First-principles data

| Compound | System | Functional | Remark | Ground-state QTAIM charge of W [e] | QTAIM charge of W in the presence of the core hole, including the hole's charge [e] |
|---|---|---|---|---|---|
| W(110)-(2×1) with 0.5 ML of O in threefold hollow sites | surface W atom (bonded to O and 10 W, and to N of the adsorbate; 1.0 Å below the adsorbate-free surface's top heavy atom) beside the adsorbed product of the step SiMe3(NMe2) → SiMe3* + NMe2*, coverage 0.88 per nm² | r2SCAN on r2SCAN+rVV10 geometries | the product may have lower forms | 0.68 | 0.13 |